DFT results

formula	symmetry	case	method	remark	E_f [eV]
Pb2CdSnTe4	P4mm	neutral Cd vacancy, 32-atom cell, from the pure elements	r2SCAN	-	1.35
NaAlSi	P4/nmm	neutral Na vacancy, 24-atom cell, from the pure elements	PBEsol	doubtful	1.02
Cd₃SnTe₄	I-42m, #121	neutral Cd_Sn, 32-atom simulation cell, with respect to the elemental phases	MACE-MPA-0 (machine-learned potential)	-	-0.88
MgSn₄Te₅	C2/m, #12	neutral Vac_Sn (site 1 of 2), 30-atom simulation cell, with respect to the elemental phases	LDA	-	0.81
Ba₃Hf₂MoO₉	P-3m1, #164	neutral Vac_O (next to 1 Hf and 1 Mo), 30-atom simulation cell, with respect to the elemental phases	PBEsol	-	5.93
BaMg4In8	C2/m	neutral Mg interstitial, 26-atom cell, from the pure elements	r2SCAN	doubtful	0.90
BiTaO₄ (bismuth orthotantalate)	Pnc2, #30	neutral Bi_Ta, 24-atom simulation cell, with respect to the elemental phases	HSE06	doubtful: it includes the strain energy of another functional's geometry	7.96
TiTe₂ (titanium(IV) telluride)	P6₃mc, #186	neutral Vac_Te (site 2 of 2), in the tellurium-rich limit, using a cell of 24 atoms	MACE-MPA-0 (machine-learned potential)	doubtful: it includes the strain energy of another functional's geometry	1.95
Pb₂AsI	R3m, #160	neutral Hᵢ, 28-atom simulation cell, with respect to the elemental phases	AM05	doubtful: it includes the strain energy of another functional's geometry	0.49
Sn₃Ge₉Si₂	P1, #1	neutral Vac_Ge (site 8 of 9), 28-atom simulation cell, with respect to the elemental phases	PBEsol	-	1.50
ZnAl₄GeN₆	Cm, #8	neutral Vac_Al (site 1 of 2), 36-atom simulation cell, with respect to the elemental phases	MACE-MPA-0+D3(BJ) (machine-learned potential)	-	7.74
VS₂N₃Cl₂	P-1, #2	neutral Va_N (next to 1 S and 1 V), 32-atom simulation cell, with respect to the elemental phases	SCAN+rVV10	doubtful: it includes the strain energy of another functional's geometry	-0.14
Al₃B₂N₅	R3m, #160	neutral Vac_N (site 2 of 5), 40-atom simulation cell, with respect to the elemental phases	WC	doubtful: it includes the strain energy of another functional's geometry	4.76
CuPbAsS3	Pmn21	neutral H interstitial, 24-atom cell, from the pure elements	LDA	doubtful: it includes the strain energy of another functional's geometry	0.56
NbGaF6	R-3	neutral Ga vacancy, 32-atom cell, from the pure elements	MS1	doubtful: it includes the strain energy of another functional's geometry	2.79
CdHg₃Se₃Te	R3m, #160	neutral Te_Cd, 32-atom simulation cell, with respect to the elemental phases	r2SCAN	-	2.66
HfTi4Te10	P-3m1	neutral Te vacancy (site 5 of 5), 45-atom cell, from the pure elements	MACE-MPA-0 (machine-learned potential)	doubtful: it includes the strain energy of another functional's geometry	1.82
LiVO₂	I4₁/amd, #141	neutral Va_O, 32-atom simulation cell, with respect to the elemental phases	HSE06	doubtful: it includes the strain energy of another functional's geometry	5.65
Ba2TiRuO6	P4/mmm	neutral Ti-on-Ru antisite, 40-atom cell, from the pure elements	optB88-vdW	doubtful: it includes the strain energy of another functional's geometry	-6.78
MgZn₇S₄Se₄	P1, #1	neutral Seᵢ, 32-atom simulation cell, with respect to the elemental phases	r2SCAN+D3(BJ)	doubtful: it includes the strain energy of another functional's geometry	1.90
BaPdGe₂	R-3m, #166	neutral Vac_Ge, 52-atom simulation cell, with respect to the elemental phases	r2SCAN	-	1.22
HfBr₂I₂	P2/c, #13	neutral Vac_Br, 30-atom simulation cell, with respect to the elemental phases	HSE06+D3(BJ)	doubtful: it includes the strain energy of another functional's geometry	3.36
Zr₈ZnN₄	P-1, #2	neutral Znᵢ, 26-atom simulation cell, with respect to the elemental phases	HSE06	doubtful: it includes the strain energy of another functional's geometry	1.33
Pd₄Cu₃As	I4/mmm, #139	neutral Pd_As, 32-atom simulation cell, with respect to the elemental phases	PBEsol	-	0.41
K₃InCl₆	R-3, #148	neutral Cuᵢ, 30-atom simulation cell, with respect to the elemental phases	r2SCAN	-	1.86
HfPt₄In	P2₁/m, #11	neutral In_Hf, 24-atom simulation cell, with respect to the elemental phases	PBEsol	-	2.62
GaAl₃N₂As₂	P3m1, #156	neutral As_Ga, 32-atom simulation cell, with respect to the elemental phases	PET-OMat-S (machine-learned potential)	-	2.08
WRh₅	P-62m, #189	neutral Vac_Rh (next to 9 Rh and 3 W), in the tungsten-rich limit, using a cell of 36 atoms	r2SCAN	-	1.44
SrGa₂S₂Se₂	Cccm, #66	neutral S_Se, 42-atom simulation cell, with respect to the elemental phases	PET-OMat-S+D3(BJ) (machine-learned potential)	-	-0.39
galena (lead sulphide)	Fm-3m, #225	neutral Pbᵢ, in the lead-rich limit, using a cell of 32 atoms	WC	doubtful: it includes the strain energy of another functional's geometry	3.17
Ca5Ag	C2/m	neutral Ag vacancy, 36-atom cell, Ca-rich	HSE06	doubtful: it includes the strain energy of another functional's geometry	0.42
Ir2PtCuAl8	P422	neutral Pt-on-Ir antisite (next to 8 Al and 2 Cu), 24-atom cell, from the pure elements	PET-MAD-S 1.6 (machine-learned potential)	-	0.01